At the LDA level, TiPt$_{4}$S$_{3}$Se$_{7}$ (space group #156) shows a mean density of states in a window of roughly ±0.4 eV centred on E$_{F}$ of 0.256 states/eV per atom.

At the PBEsol level, Ge$_{5}$Se$_{7}$ (space group #12) ([100] axis strained uniaxially by +2%) (remark: doubtful) shows a mean density of states in a window of roughly ±0.4 eV centred on E$_{F}$ of 0.358 states/eV per atom.

According to r2SCAN, TiRuSi (space group #62) ([010] axis strained uniaxially by +2%) (remark: doubtful: the average over energy may be far from the value at the Fermi level itself, and can even change the other way) has a mean density of states in a window of roughly ±0.4 eV centred on E$_{F}$ of 0.424 states/eV per atom.

At the PBEsol level, Ti10Mn8FeRu (space group I4/mmm) shows a mean density of states in a window of roughly ±0.4 eV centred on E$_{F}$ of 1.010 states/eV per atom.

According to HSE06, LaRuRhPt3 (space group Imma) has a mean density of states in a window of roughly ±0.4 eV centred on E$_{F}$ of 0.540 states/eV per atom.

According to PBEsol, Ir$_{2}$Cu$_{4}$Al$_{9}$ (space group #164) has a mean density of states in a window of roughly ±0.4 eV centred on E$_{F}$ of 0.206 states/eV per atom.

According to r2SCAN+SOC, TaCu$_{6}$Al$_{5}$ (space group #65) ((001) in-plane biaxial strain of +2.4%) has a mean density of states in a window of roughly ±0.4 eV centred on E$_{F}$ of 0.377 states/eV per atom, a strain-induced change in total energy of 3.124 meV atom⁻¹ and an average in-plane stress (tensile positive) of 1.343 GPa.

At the r2SCAN level, CaPbHfNbO6 (space group P4/nmm) shows a mean density of states in a window of roughly ±0.4 eV centred on E$_{F}$ of 0.362 states/eV per atom.

At the MS-PBEl level, Pd$_{3}$Pt$_{3}$Ge$_{8}$ (space group #10) shows a mean density of states in a window of roughly ±0.4 eV centred on E$_{F}$ of 0.346 states/eV per atom.

According to GFN1-xTB (tight binding), TaW$_{3}$S$_{4}$Se$_{4}$ (space group #44) has a mean density of states in a window of roughly ±0.4 eV centred on E$_{F}$ of 0.353 states/eV per atom.

At the WC level, MnPtNi$_{2}$N (space group #123) (moments aligned ↑↑↓) shows a mean density of states in a window of roughly ±0.4 eV centred on E$_{F}$ of 0.945 states/eV per atom, a spin polarization near E$_{F}$ of -5.20 %, a highest spin magnetic moment among all atomic sites of 3.098 μ_B and a ΔE vs. the calculation with initially parallel spins of -47.20 meV per Mn atom.

At the r2SCAN level, Y7Ir2Te2 (space group Imm2) (+1.5% biaxial strain in the (010) plane, other dimensions held) shows a mean density of states in a window of roughly ±0.4 eV centred on E$_{F}$ of 0.753 states/eV per atom, a strain-induced change in total energy of 5.684 meV atom⁻¹ and an average in-plane stress (tensile positive) of 2.226 GPa.

According to PBEsol, Mn$_{3}$Fe$_{7}$Pt$_{2}$Pd$_{2}$ (space group #99) (remark: not the ground state; doubtful) has a mean density of states in a window of roughly ±0.4 eV centred on E$_{F}$ of 1.099 states/eV per atom and a spin polarization near E$_{F}$ of -2.58 %.

According to vdW-DF-cx, ZrIrCuAl (space group #215) has a mean density of states in a window of roughly ±0.4 eV centred on E$_{F}$ of 0.579 states/eV per atom.

According to LDA, Ga$_{3}$Al$_{3}$N$_{4}$P$_{2}$ (space group #156) has a mean density of states in a window of roughly ±0.4 eV centred on E$_{F}$ of 0.063 states/eV per atom.

According to r2SCAN, Ruddlesden–Popper Sr$_{3}$V$_{2}$O$_{7}$ (space group #139) (+3.6% strain along [100], no Poisson relaxation) has a mean density of states in a window of roughly ±0.4 eV centred on E$_{F}$ of 0.301 states/eV per atom, a spin polarization near E$_{F}$ of 96.97 %, a highest spin magnetic moment among all atomic sites of 1.022 μ_B, a strain-induced change in total energy of 11.80 meV atom⁻¹ and a uniaxial stress (tension positive) of 8.124 GPa.